Computed values

HSE06 ΔSCF predicts that an In atom (bonded to 5 O at 2.04 to 2.44 Å and 1 F at 2.30 Å; bonded to the added F; 1.3 Å into the amorphous InGaZnO4 from the interface) at an O vacancy with added F (charge +1; 0.5 Å into the amorphous SiO2 from the interface) in a stack of amorphous InGaZnO4 capped with amorphous SiO2 (model no. 2) (remark: atoms' shifts narrowly missed their lab check; one small model of the interface; includes a wider rearrangement of the stack) has an EB − ⟨EB⟩ for In 3d (average taken inside the amorphous InGaZnO4 without the defect) of 0.96 eV. DFT-r2SCAN predicts that an O atom (bonded to 2 In and 2 Zn; 3.21 Å from the defect) at interstitial H (charge -1; as a hydroxyl; nearest metals Zn at 2.4 Å, Zn at 2.4 Å, Zn at 2.7 Å, Zn at 2.8 Å and Zn at 2.9 Å) in a-InZnO (In:Zn = 1:3) (remark: such values missed their lab check; a learned potential made the glass; it may ionize in a larger cell; metals trap two of the electrons, and in HSE06 such forms are almost never as stable as charge +1; includes a lasting rearrangement of the glass) has a ¹⁷O C_Q of -2.12 MHz and a ηQ of 0.22. DFT-HSE06 predicts that the C_Al defect in Al7BN8 (space group Cm, No. 8) (atomically ordered alloy, substitution at the 4b Wyckoff site, 4 neighbouring N atoms, average site–N distance 1.90 Å) (remark: the host's gap may be too narrow; this method missed its lab check) has an E(-1/-3) - E_VBM of 4.36 eV and an E_CBM - E(-1/-3) of 0.69 eV. binary-encounter-Bethe (BEB) theory on G0W0 levels//ωB97X-D3(BJ) gives gaseous NbO2(OH) (name: hydroxodioxoniobium) (remark: not checked against measurements) a 12 eV total electron ionisation (EI) cross-section of 0.162 Å², a 15 eV total electron ionisation (EI) cross-section of 1.28 Å², a 20 eV total electron ionisation (EI) cross-section of 3.39 Å², a 30 eV total electron ionisation (EI) cross-section of 6.27 Å², a 50 eV total electron ionisation (EI) cross-section of 8.94 Å² and a 70 eV total electron ionisation (EI) cross-section of 9.85 Å². r²SCAN+rVV10 gives initially clean rutile GeO2(110) with 8.4 adsorbed HBr molecules per nm² (1.07 nm² supercell) (remark: a rebuilt layer, which a real surface needn't reach; sensitive to the slab's thickness) a broken backbonds per supercell of 15. harmonic transition-state theory on rev-vdW-DF2 gives the reaction Ru(C6H6)(tmm)* → Ru(cyclo[CCHCHCHCHCH])(tmm)* + H* on Ru(0001) precovered with 10.1 H per nm² (1.59 nm² cell, tmm: trimethylenemethane) (remark: this method missed its lab check on clean surfaces' barriers; the barrier may be too high, as the path starts above the reactants' lowest state; the search may have missed a lower arrangement of the layer; may be too fast, as any rise to the separated fragments isn't counted) a log10 of the forward rate coefficient in s⁻¹ at 200 °C of 6.3, a log10 of the forward rate coefficient in s⁻¹ at 300 °C of 7.4 and a log10 of the forward rate coefficient in s⁻¹ at 400 °C of 8.2. transition-state theory with Eckart tunneling on ωB97M-V//ωB97X-D3(BJ) gives AlH(CH3)2(g) + (CH3)3CNH2(g) → AlH((CH3)3CNH)(CH3)(g) + CH4(g) (remark: this method missed its lab check on rates) a log10 of the high-pressure-limit rate constant (cm³ molecule⁻¹ s⁻¹) at 100 °C of -17.3, a log10 of the high-pressure-limit rate constant (cm³ molecule⁻¹ s⁻¹) at 200 °C of -16.9, a log10 of the high-pressure-limit rate constant (cm³ molecule⁻¹ s⁻¹) at 300 °C of -16.7 and a log10 of the high-pressure-limit rate constant (cm³ molecule⁻¹ s⁻¹) at 400 °C of -16.4. harmonic transition-state theory on optB88-vdW//rev-vdW-DF2 predicts that the reaction Ni(acac)* + H* → Ni* + Hacac* on Al-terminated Ni2Al3(10-11) (Hacac: acetylacetone (enol), acac: acetylacetonate) (remark: the same calculation in rev-vdW-DF2 missed its lab check on barriers; the barrier may be far too high, as the path may not begin at the reactant's lowest pose; only an estimate, as no saddle converged) has a 200 °C forward rate constant per site at unit coverages, log10(k/s⁻¹) of -8.9, a 300 °C forward rate constant per site at unit coverages, log10(k/s⁻¹) of -5.1, a 400 °C forward rate constant per site at unit coverages, log10(k/s⁻¹) of -2.4 and a log10(k_rev/s⁻¹) at 300 °C, per site at unit coverages of 3.9. HSE06 on r²SCAN+rVV10 geometries predicts that an α-In2Se3-type monolayer of GaInTe3 (Te-Ga-Te-In-Te from the bottom) (the polar form is the one with its fourfold metal below, in a form with sixfold metals and the middle anion centred (AbCaB), on the polar form's lattice) (remark: not checked against measurements) has a relative energy with respect to the polar structure of 614.74 meV per 5-atom cell. PBEsol ΔSCF on r²SCAN+rVV10 geometries predicts that a Si atom (in C2H7NSi; bonded to H and N, and to N of the surface) of the adsorbed product of the step N-SiH(NMe2)2* + H → N-SiH(NMe2)* + HNMe2 (earlier: SiH(NMe2)3 binds at N-H and loses NMe2 as HNMe2) on β-Si3N4 (0001) facet functionalized with NH2 at 6.0/nm² and NH at 6.0/nm² (adsorption density 0.67 nm⁻²) (remark: not checked against measurements; the product may have lower forms) has a Si 2p3/2 core-electron binding-energy shift relative to Si with H and 3 N neighbours in gas-phase SiH(NMe2)3 of -1.50 eV. harmonic transition-state theory on RPBE//rev-vdW-DF2 predicts that the reaction CH2CH2C(O)CHCCCH* → CH2CH2CO* + CHCCCH* on Ir(100) (remark: close to its periodic image, so may depend on the cell's size; the barrier may be too low, as DFT didn't follow the whole path) has a log10 of the forward rate coefficient in s⁻¹ at 200 °C of 5.6, a log10 of the forward rate coefficient in s⁻¹ at 300 °C of 6.9, a log10 of the forward rate coefficient in s⁻¹ at 400 °C of 7.8 and a log10(k_rev/s⁻¹) at 300 °C, per site at unit coverages of 0.2. ωB97M-V/SMD//B3LYP-D4 gives Si-O bond breaking by aqueous HF/H3PO4 etchant in the Si(CH3)2(OH)-OSi(OH)3 cluster model of low-k carbon-doped oxide (3 additional explicit water molecules, 1 M preassociated etchant, associative pathway) (remark: this method missed its lab check) a ΔG‡(25 °C, largest rise from reactants or any earlier minimum) of 82.6 kJ/mol and a log10 of the pseudo-first-order Eyring rate constant per bond in s⁻¹ at 25 °C and 1 mol/L preassociated etchant of -1.7. r²SCAN+rVV10 on rev-vdW-DF2 geometries gives an ordered monolayer of the amine C18H39N (R-NH2 → RNH2*, R = octadecyl) on bare (110) surface of RuO2 (surface density 2.55 molecules per nm², 1 in each cell) (remark: not checked against measurements; r2SCAN+rVV10's magnetism here may be an artefact) a substrate work function before coating of 5.60 eV. RPBE predicts that molybdenum grain-boundary diffusion along the CSL Σ5 (210)[001] symmetric tilt boundary in face-centred cubic rhodium (remark: the same calculation in r2SCAN missed its lab check) has a segregation energy referenced to the solute's lowest-energy site in bulk Rh (negative values favor segregation) of -0.05 eV. DFT-HSE06 predicts that the As_O defect in cubic In2O3 (spin-polarized, total moment 0 μB at charge state +5 and 1 μB at charge state +4, not the lowest-energy structure but a metastable one at charge state +5) (remark: it has rearranged away from the named sites; one charge is never the lowest (negative U); an unsure charge correction; from an extrapolated curve; such values missed their lab check) has a relaxation energy in charge state +4, from the equilibrium geometry of charge state +5 of 1.93 eV. LAK on r²SCAN geometries gives an O atom (bonded to 2 In and 1 Ga; 2.60 Å from the defect) at interstitial H (charge -1; as a hydroxyl; nearest metals Ga at 2.3 Å, Ga at 2.6 Å, In at 2.6 Å, Ga at 2.7 Å and In at 2.7 Å) in amorphous In-Ga oxide (In:Ga = 1:1) (remark: such values missed their lab check; a learned potential made the glass; metals trap two of the electrons, and in HSE06 such forms are almost never as stable as charge +1; includes a lasting rearrangement of the glass) a ¹⁷O C_Q of 3.43 MHz. PBE0-D3(BJ)/SMD//B3LYP-D4 gives the aqueous cleavage of the Si-O bond of Si(OH)3-OPO(OH)2 (a cluster model of phosphosilicate glass) by HF with H3PO4 (3 additional explicit water molecules, 1 M preassociated etchant, associative pathway) (remark: this method missed its lab check; the change with temperature is unreliable) a log10 of the pseudo-first-order Eyring rate constant per bond in s⁻¹ at 80 °C and 1 mol/L preassociated etchant of 6.4 and a log10 of the pseudo-first-order Eyring rate constant per bond in s⁻¹ at 160 °C and 1 mol/L preassociated etchant of 5.6. HSE06 ΔSCF on r²SCAN+rVV10 geometries gives a C atom (in a molecule with no bond to the surface; bonded to O and 2 C; one of 4 alike) of intact adsorbed Pd(acac)2 on (101) surface of α-cristobalite SiO2 with a single-silanol density of 4.9 nm⁻² (adsorption density 0.61 nm⁻²) (remark: its lab check passed, but had no case like this) a C 1s BE (vs. E_vac of the adsorbate-free surface, one-point calibration to experiment) of 292.93 eV. r²SCAN+rVV10 on r²SCAN geometries gives tungsten interstitial in amorphous hydrogenated silicon, 10 at.% hydrogen (+1 charge state, Fermi level at the middle of the gap, averaged over supercells using the most stable site in each) (remark: not checked against measurements; a learned potential made the glass; charge or spin leaves the guest in some cells) a solution energy referenced to bulk W of 0.47 eV and a solution energy relative to an isolated W atom of -7.88 eV. LC-ωPBE-D3(BJ)/SMD//B3LYP-D4 predicts that H3O⁺-assisted hydrolysis of MoO2(OH)–OMoO2OH (a cluster mimicking MoO3) at the Mo–O bond in water (with 2 extra water molecules treated explicitly, 1 mol L⁻¹ etchant, via hydrolysis) (remark: this method missed its lab check; the metal has fewer neighbors than in many solids, so may react far more easily than its film; the metal may hold too few waters; ωB97M-V's barriers on metals are below measured ones; forms with a further bridge, which can be much lower, were left out) has a ΔG‡(25 °C, largest rise from reactants or any earlier minimum) of 49.7 kJ/mol and a log10 of the per-bond transition state theory rate in s⁻¹ at 25 °C in 1 M etchant of 4.1. RPBE//rev-vdW-DF2 gives SiBr3N(CH3)2* → N(CH3)2* + SiBr3* on the Si-terminated ZrSi2(021) surface (c < a < b) (remark: only an estimate, as no saddle converged) an Ea,app (from the gas-phase reactant) of 1.93 eV. DFT-r2SCAN predicts that an O atom (bonded to 1 In and 2 Zn; to 2 In and 1 Zn without the defect; 3.25 Å from the defect) at an O vacancy with one H 3.2 Å away (charge -1; as H on metal; the missing O was bonded to 1 In, 1 Ga and 2 Zn; the metals nearest to the vacant site are Ga at 1.5 Å, In at 1.9 Å, Zn at 2.2 Å, In at 3.0 Å and In at 3.6 Å) in In-Ga-Zn oxide (amorphous, 2:1:2 metal atomic ratio) (remark: such values missed their lab check; a learned potential made the glass; metals trap two of the electrons, and in HSE06 such forms are almost never as stable as charge +1) has a ¹⁷O C_Q of -2.34 MHz and a ηQ of 0.72. HSE06 on r²SCAN+rVV10 geometries predicts that polar orthorhombic (Pca21) Hf0.5Zr0.5O2 with Y on 12.5% of the cation sites and W on 6.25% of the cation sites (stress-free, one quasi-random Hf13Zr13Y4W2O64 cell, uniform polarization reversal with the polar and spacer layers swapping roles) has a calculated band-gap energy (at the transition state) of 3.95 eV. LC-ωPBE-D3(BJ)/SMD//B3LYP-D4 gives the aqueous cleavage of the Si-C bond of SiF3-CH2Cl (a cluster model of a low-k film, as made or after a plasma) by OH⁻ (3 further explicit waters, etchant at 1 mol/L, associative path) (remark: this method missed its lab check; no saddle was found, so a constrained structure stands in for it; in ωB97M-V/SMD it lies below a neighboring minimum, so is no barrier from that side) a Gibbs free energy of the first transition state (Si-O bond formation and H transfer) relative to the separated reactants at 25 °C of 33.0 kJ/mol.